Computed values

Q: What does TASK on r2SCAN geometries give for crystalline InAlP2 (P-4m2) with 6.8×10²⁰ cm⁻³ of Si impurities at 6.25% In-site occupancy (neutral dopants arranged periodically in an ordered alloy, fixed undoped r2SCAN cell, without spin-orbit interaction) (remark: not checked against measurements; the band is ill-defined at some k-points)?
A: The doped-to-undoped band velocity ratio at the Fermi surface, corrected for supercell band folding is 0.94, the Bloch spectral weight of the unfolded band at the Fermi level E_F is 84 %, the Si band character at E_F is 8.0 % and the replaced-atom character of the undoped band at the Fermi surface is 2.7 %.

Q: What does TASK on r2SCAN geometries give for MgZnO2 (Pmc21) with Sb replacing 6.25% of the Mg atoms, i.e. 1.3×10²¹ Sb atoms per cm³ (ordered alloy, periodic neutral dopants, undoped r2SCAN lattice, site symmetry m, no SOC) (remark: not checked against measurements; another form is close in energy, and other methods may prefer it; the mass is rough, as the band is strongly mixed)?
A: The doped-to-undoped band velocity ratio at the Fermi surface, corrected for supercell band folding is 0.58.

Task: estimate the HSE06 on r2SCAN geometries result for C-doped InAlP2 (P4̅m2), 6.25% C_P, 1.4×10²¹ cm⁻³ (neutral dopants arranged periodically in an ordered alloy, fixed undoped r2SCAN cell, without spin-orbit interaction) (remark: not checked against measurements).
Answer: doped-to-undoped band velocity ratio at the Fermi surface, corrected for supercell band folding 0.98, Bloch spectral weight of the unfolded band at the Fermi level E_F 97 %, C band character at E_F 4.4 % and replaced-atom character of the undoped band at the Fermi surface 4.8 %

Q: What does LAK on r2SCAN geometries give for Be-doped GaP (F-43m, 3.9×10²⁰ cm⁻³, 1.56% of Ga sites substituted) (periodically repeated neutral dopants, lattice constants fixed at the undoped r2SCAN values, no SOC) (remark: not checked against measurements)?
A: The doped-to-undoped band velocity ratio at the Fermi surface, corrected for supercell band folding is 0.99, the Bloch spectral weight of the unfolded band at the Fermi level E_F is 98 %, the Be band character at E_F is 0.5 % and the replaced-atom character of the undoped band at the Fermi surface is 0.4 %.

Q: What does HSE06 on r2SCAN+rVV10 geometries give for γ-InSe in space group R3m with P on 3.12% of its Se sites, N(P) = 5.3×10²⁰ cm⁻³ (bulk layered material, dopants in the neutral charge state, periodically repeated, on the site beside 3 In below the midplane of its layer (along z), pristine-host r2SCAN+rVV10 cell, 3m point symmetry, without SOC) (remark: not checked against measurements; another form is close in energy, and other methods may prefer it; the mass is rough, as the band is strongly mixed)?
A: The doped-to-undoped band velocity ratio at the Fermi surface, corrected for supercell band folding is 1.01.

Task: estimate the LAK on r2SCAN geometries result for BP (F-43m) with Sn on 1.56% of the B sites (6.7×10²⁰ cm⁻³) (periodic array of neutral dopants, at the undoped r2SCAN lattice, no spin-orbit coupling) (remark: not checked against measurements).
Answer: doped-to-undoped band velocity ratio at the Fermi surface, corrected for supercell band folding 1, Bloch spectral weight of the unfolded band at the Fermi level E_F 86 %, Sn band character at E_F 4.3 % and replaced-atom character of the undoped band at the Fermi surface 0.6 %

Q: What does r²SCAN give for Zn2SnO4 (P4122) doped with Ge on 6.25% of the Sn sites (7.7×10²⁰ cm⁻³) (periodically repeated neutral dopants, lattice constants fixed at the undoped r2SCAN values, no SOC) (remark: not checked against measurements)?
A: The ratio of doped to pristine conduction band velocity where E_F would lie with one electron per dopant, corrected for the array's zone folding is 1, the conduction-band unfolding weight at the nominal Fermi energy for one electron per impurity is 100 %, the proportion of conduction-band wavefunction weight on Ge sites at E_F assuming one electron per dopant is 1.1 % and the site-projected conduction-band weight (replaced atom, before doping, at the level reached with one electron per dopant) is 1.3 %.

Q: What does HSE06 on r2SCAN geometries give for R3m-phase InGaZnO4 doped on the In site at Mn/(Mn + In) = 11.1 at.% (1.4×10²¹ Mn atoms/cm³) (host crystal with unmixed Ga and Zn layers at its undoped r2SCAN lattice constants, regularly spaced neutral dopants, without spin-orbit effects) (remark: not checked against measurements)?
A: The ratio of doped to pristine conduction band velocity where E_F would lie with one electron per dopant, corrected for the array's zone folding is 0.97, the conduction-band unfolding weight at the nominal Fermi energy for one electron per impurity is 96 %, the proportion of conduction-band wavefunction weight on Mn sites at E_F assuming one electron per dopant is 1.8 % and the site-projected conduction-band weight (replaced atom, before doping, at the level reached with one electron per dopant) is 2.9 %.

Task: estimate the LAK on r2SCAN geometries result for InAlP2 (P-4m2) with Mg on 6.25% of the Al sites (6.8×10²⁰ cm⁻³) (ordered alloy, periodic array of neutral dopants, at the undoped r2SCAN lattice, no spin-orbit coupling) (remark: not checked against measurements).
Answer: doped-to-undoped band velocity ratio at the Fermi surface, corrected for supercell band folding 0.97, Bloch spectral weight of the unfolded band at the Fermi level E_F 92 %, Mg band character at E_F 0.5 % and replaced-atom character of the undoped band at the Fermi surface 0.4 %

Task: estimate the r2SCAN on r2SCAN+rVV10 geometries result for 2H-MoSe2:Cl (P63/mmc, [Cl] = 3.2×10²⁰ cm⁻³, 1% of Se sites) (bulk layered host, neutral dopants in periodic supercell geometry, lattice held at undoped r2SCAN+rVV10 values, site sym. 3m, w/o SOC) (remark: not checked against measurements; another form is close in energy, and other methods may prefer it).
Answer: doped-to-undoped band velocity ratio at the Fermi surface, corrected for supercell band folding 1.01, Bloch spectral weight of the unfolded band at the Fermi level E_F 81 %, Cl band character at E_F 1.0 % and replaced-atom character of the undoped band at the Fermi surface 0.2 %

Q: What does LAK on r2SCAN geometries give for InAlP2 (P-4m2) with Sn on 3.12% of the Al sites (3.4×10²⁰ cm⁻³) (ordered alloy, periodic array of neutral dopants, at the undoped r2SCAN lattice, no spin-orbit coupling) (remark: not checked against measurements)?
A: The ratio of doped to pristine conduction band velocity where E_F would lie with one electron per dopant, corrected for the array's zone folding is 0.97, the conduction-band unfolding weight at the nominal Fermi energy for one electron per impurity is 93 %, the proportion of conduction-band wavefunction weight on Sn sites at E_F assuming one electron per dopant is 5.1 % and the site-projected conduction-band weight (replaced atom, before doping, at the level reached with one electron per dopant) is 0.6 %.

Q: What does LAK on r2SCAN geometries give for AlP (F-43m) with a substitutional sulfur concentration of 1.5×10²¹ cm⁻³ (6.25% of the phosphorus sublattice) (periodically repeated neutral dopants, lattice constants fixed at the undoped r2SCAN values, no SOC) (remark: not checked against measurements)?
A: The doped-to-undoped band velocity ratio at the Fermi surface, corrected for supercell band folding is 1.01, the Bloch spectral weight of the unfolded band at the Fermi level E_F is 95 %, the S band character at E_F is 4.1 % and the replaced-atom character of the undoped band at the Fermi surface is 2.6 %.

Q: What does r²SCAN give for rutile GeO2 (P42/mnm) with a 2.08% W fraction on the Ge sublattice (7.5×10²⁰ cm⁻³) (neutral dopant array, unrelaxed cell (undoped r2SCAN lattice), site symmetry mmm, SOC off) (remark: not checked against measurements; another form is close in energy, and other methods may prefer it; dopant states pin the Fermi level, so the carrier count is an estimate)?
A: The ratio of doped to pristine conduction band velocity where E_F would lie with one electron per dopant, corrected for the array's zone folding is 0.98, the conduction-band unfolding weight at the nominal Fermi energy for one electron per impurity is 97 %, the proportion of conduction-band wavefunction weight on W sites at E_F assuming one electron per dopant is 0.3 % and the site-projected conduction-band weight (replaced atom, before doping, at the level reached with one electron per dopant) is 1.2 %.

Q: What does TASK on r2SCAN geometries give for GaN (P63mc) with Bi on 1.39% of the N sites (6.1×10²⁰ cm⁻³) (periodic array of neutral dopants, at the undoped r2SCAN lattice, no spin-orbit coupling) (remark: not checked against measurements)?
A: The ratio of doped to pristine conduction band velocity where E_F would lie with one electron per dopant, corrected for the array's zone folding is 1, the conduction-band unfolding weight at the nominal Fermi energy for one electron per impurity is 94 %, the proportion of conduction-band wavefunction weight on Bi sites at E_F assuming one electron per dopant is 0.6 % and the site-projected conduction-band weight (replaced atom, before doping, at the level reached with one electron per dopant) is 0.9 %.

Task: estimate the r²SCAN result for Zn-doped GaAlAs2 (P-4m2, 1.4×10²¹ cm⁻³, 12.5% of Ga sites substituted) (neutral dopants arranged periodically in an ordered alloy, fixed undoped r2SCAN cell, without spin-orbit interaction) (remark: not checked against measurements).
Answer: doped-to-undoped band velocity ratio at the Fermi surface, corrected for supercell band folding 0.99, Bloch spectral weight of the unfolded band at the Fermi level E_F 85 %, Zn band character at E_F 5.0 % and replaced-atom character of the undoped band at the Fermi surface 1.9 %

Task: estimate the TASK on r2SCAN geometries result for rutile GeO2 (P42/mnm) with H on 1.04% of the O sites (7.5×10²⁰ cm⁻³) (periodic array of neutral dopants, at the undoped r2SCAN lattice, no spin-orbit coupling) (remark: not checked against measurements; the mass is rough, as the band is strongly mixed).
Answer: doped-to-undoped band velocity ratio at the Fermi surface, corrected for supercell band folding 0.60